Calculated properties

Calculations on the initial uptake of Mo(CO)6 after the inhibitor trimethoxy(propyl)silane (100 Pa; a layer with a one-molecule gap in each cell wherever it stays) on bare W(110) vs. amorphous Si$_{3}$N$_{4}$ (4.3 nm⁻² NH$_{2}$, 4.3 nm⁻² NH) (precursor gas at 10 Pa) with transition-state theory on optB88-vdW//r2SCAN+rVV10 (no better than guessing on published processes) (remark: r2SCAN+rVV10 missed its lab check on sticking probabilities; first steps on ideal surfaces, not a film's selectivity; one patch of a glass that a learned potential made; the slab has a lower form; this approach missed its lab check on selectivity) yield a log10 of the uptake rate ratio of W(110) to Si$_{3}$N$_{4}$ at 150 °C of 10.4.